[WC] Ni2AgCu2In (P3m1) (remark: doubtful: it includes the strain energy of another functional's geometry): formation energy = 0.09 eV/atom
[HSE06] In3Se2 (R-3m) (remark: doubtful: it includes the strain energy of another functional's geometry): formation energy = -0.42 eV/atom
[r2SCAN+D3(BJ)-ATM] Lu2Ge2O7 (P43212): formation energy = -2.85 eV/atom
[TM] tetragonal BeSnGe2P4 (I-4) (remark: doubtful: it relaxed to a cell whose proportions differ from the given one's by over 8%): formation energy = 0.05 eV/atom
[r2SCAN] orthorhombic TiNiCu4Al2 (Pmmm): formation energy = -0.16 eV/atom
[PBEsol] tetragonal Mg2TiO4 (I-42d): formation energy = -2.90 eV/atom [experimental value: Mg2TiO4 (Fd-3m): formation enthalpy = -2164 kJ/mol (298 K)]
[r2SCAN] VNb2Si2C5 (P3m1): formation energy = -0.01 eV/atom
[PBEsol] tetragonal Fe2CoPd (I4/mmm): formation energy = 0.05 eV/atom
[PBEsol] trigonal SrMgPt2Si2 (P-3m1): formation energy = -0.86 eV/atom
[RPA@PBEsol] orthorhombic RhPd3 (Cmmm) (remark: doubtful: it includes the strain energy of another functional's geometry): formation energy = 0.04 eV/atom
[MACE-MPA-0 (machine-learned potential)] orthorhombic La2Ni3Pd4 (Fmmm): formation energy = -0.53 eV/atom
[PBEsol] cubic Pb2FeBiO6 (Fm-3m) (remark: doubtful): formation energy = -1.10 eV/atom